Simulation summary

r2SCAN+rVV10 gives the PtNi2Si3(11-20) surface (R3m) (film thickness 5.6 Å) a computed band gap of 0.00 eV.